La₆SnP₂Se₃ in No. 2, neutral missing P atom (VP), cell size N_atoms = 36; r2SCAN; DOS within ~0.4 eV of EF 0.426 states/eV per atom
elpasolite Cs₂NaYbCl₆, O substitutional on Cl (OCl), on 1 of 24 sublattice sites; PBEsol (remark: doubtful); DOS within ~0.4 eV of EF 0.525 states/eV per atom
Sr₃Ta₄O₁₂ in No. 204; LDA (remark: doubtful); DOS within ~0.4 eV of EF 0.156 states/eV per atom
Au₅Ag₂In₆Sb₂ in No. 1; WC; DOS within ~0.4 eV of EF 0.319 states/eV per atom
BaPtAuBiSb in P21/m; PBEsol; DOS within ~0.4 eV of EF 0.352 states/eV per atom
LaNi2Si2 in P4/nmm; rVV10; DOS within ~0.4 eV of EF 0.644 states/eV per atom
InGa₃As₃Sb in No. 160; BEEF-vdW; DOS within ~0.4 eV of EF 0.090 states/eV per atom
Fe₆Pt₂PdNi in No. 99, Ru substitutional on Fe (RuFe) (site 1 of 6), x_Ru = 4.17%; PBEsol; DOS within ~0.4 eV of EF 0.968 states/eV per atom; DOS spin polarization near EF -34.63 %; total spin magnetic moment of the cell 68.41 Bohr magnetons; maximum site-projected spin moment 2.983 Bohr magnetons
Sc3CuZn2CdSi2 in Amm2; PBEsol; DOS within ~0.4 eV of EF 0.341 states/eV per atom; ΔE_mix vs. P6̄2m Sc₃CuZn₃Si₂ and P6̄2m Sc₃CuCd₃Si₂ 4.998 meV/atom
Zr₂TaWC₄ in No. 10; HSE06; DOS within ~0.4 eV of EF 0.249 states/eV per atom
Mo2Ga2C in P63/mmc, V substituting for Mo, 6.25% V; HSEsol; DOS within ~0.4 eV of EF 0.324 states/eV per atom
Ta₂CN in No. 187; LDA; DOS within ~0.4 eV of EF 0.500 states/eV per atom
Y₂VIr₃ in No. 166, Ta substitutional on vanadium (Ta(V)), on 1 of 4 sublattice sites; r2SCAN+SOC; DOS within ~0.4 eV of EF 0.560 states/eV per atom
Hf₂S in No. 194; r2SCAN+SOC; DOS within ~0.4 eV of EF 0.431 states/eV per atom
BaNi₄Ga₆ in No. 187; AM05; DOS within ~0.4 eV of EF 0.435 states/eV per atom
Zr₃Pd₂Al in No. 123, Ta substitutional on Zr (TaZr) (next to 4 Al, 4 Pd and 4 Zr), on 1 of 12 sublattice sites; AM05; DOS within ~0.4 eV of EF 0.888 states/eV per atom
Ta₃Ge₂ in No. 127, neutral missing Ge atom (VGe), cell size N_atoms = 30; r2SCAN; DOS within ~0.4 eV of EF 0.426 states/eV per atom
Ta3NbC2N2 in P-6m2, neutral Nb vacancy, 32-atom cell; PBEsol; DOS within ~0.4 eV of EF 0.417 states/eV per atom
Y₄ScSe₇ in No. 8; HSE03; DOS within ~0.4 eV of EF 0.164 states/eV per atom
Sr₃NiAl₃Ge₂ in No. 157, neutral missing Ge atom (VGe), cell size N_atoms = 27; mBEEF; DOS within ~0.4 eV of EF 0.398 states/eV per atom
WC-type NbN; OFR2; DOS within ~0.4 eV of EF 0.142 states/eV per atom
Sc4Pt2CuZn in C2/m; HISS+SOC; DOS within ~0.4 eV of EF 0.414 states/eV per atom
MnRh₄CuGa₂ in No. 123, neutral missing Ga atom (VGa) (site 1 of 2), cell size N_atoms = 32; PBEsol (remark: not the ground state); DOS within ~0.4 eV of EF 0.843 states/eV per atom; DOS spin polarization near EF 29.38 %; total spin magnetic moment of the cell 12.98 Bohr magnetons; maximum site-projected spin moment 3.173 Bohr magnetons
Ag5Al6 in C2/m; HSE06; DOS within ~0.4 eV of EF 0.262 states/eV per atom
Fe₈CoNi in No. 156, Al substitutional on Fe (AlFe) (site 5 of 8), x_Al = 4.17%; PBEsol (remark: doubtful); DOS within ~0.4 eV of EF 1.273 states/eV per atom; DOS spin polarization near EF 0.39 %; total spin magnetic moment of the cell 9.966 Bohr magnetons; maximum site-projected spin moment 1.427 Bohr magnetons
Nb5Te in C2/m; HSE03; DOS within ~0.4 eV of EF 0.589 states/eV per atom
YAg₅Al₇ in No. 5, neutral missing Ag atom (VAg) (next to 4 Ag and 6 Al), cell size N_atoms = 26; OFR2; DOS within ~0.4 eV of EF 0.275 states/eV per atom
WRuCo₂ in No. 123, neutral interstitial B atom (Bᵢ), cell size N_atoms = 32; r2SCAN; DOS within ~0.4 eV of EF 0.646 states/eV per atom; DOS spin polarization near EF -12.17 %; total spin magnetic moment of the cell 9.361 Bohr magnetons; maximum site-projected spin moment 0.893 Bohr magnetons
BaPdZnSb₂ in No. 67, Bi substitutional on Sb (BiSb) (4-fold site), on 1 of 12 sublattice sites; WC; DOS within ~0.4 eV of EF 0.293 states/eV per atom
Pd₉Cu₂Zn in No. 123, neutral interstitial H atom (Hᵢ), cell size N_atoms = 48; r2SCAN+rVV10; DOS within ~0.4 eV of EF 0.826 states/eV per atom
YPd₂Si in No. 194, neutral native Pd interstitial (Pdᵢ), cell size N_atoms = 32; r2SCAN+SOC; DOS within ~0.4 eV of EF 0.483 states/eV per atom
CaAu10Ag2 in P-1, neutral Ag vacancy, 26-atom cell; HSE06; DOS within ~0.4 eV of EF 0.216 states/eV per atom